[SevenNet-0 (machine-learned potential)] Nb3VZn2C2 (P3m1): E_f = -0.41 eV per atom
[HSE06] AgGaGeSe4 (I-4): lowest optical-branch frequency at the BZ center (negative for an imaginary mode) = 49.22 1/cm
[LDA] ordered Ge0.5Si0.5C (P-6m2): calculated E_gap = 1.50 eV
[LDA] AgSeF6 (Fm-3m): density of states within about 0.2 eV of the Fermi energy = 0.153 states/eV per atom, Voigt–Reuss–Hill shear modulus = 17.63 GPa, aggregate Young's modulus Y (VRH) = 49.10 GPa, C11 = 167.7 GPa, C12 = 29.92 GPa, C44 = 3.48 GPa
[PET-MAD-S 1.6 (machine-learned potential)] RuPt (Pm-3m): V/N = 14.6 Å³/atom
[HSE06] LaMnSbO6 (P312), -1% (10-10) biaxial strain: lowest optical-branch frequency at the BZ center (negative for an imaginary mode) = 124.0 1/cm
[PBEsol] ordered Mg0.2Zn0.8Se (I-4): C13 = 50.84 GPa, C33 = 81.77 GPa, C44 = 34.24 GPa, νH = 0.321, longitudinal sound speed in the polycrystalline material = 4.382 km/s, aggregate shear-wave velocity VS = 2.249 km/s
[MGGAC] Al2BiAsTe4 (P2/m): calculated E_gap = 0.00 eV
[PBEsol] AgInSeTe (Cc): incompressibility = 49 GPa
[LDA] BaSrSi (F-43m): lowest optical-branch frequency at the BZ center (negative for an imaginary mode) = 97.88 1/cm
[HSE06] ordered KTe0.5S1.5 (Cc): calculated minimum direct band gap = 3.299 eV
[r²SCAN+D3(BJ)] InGaS2Te (Cc): static relative permittivity = 11.1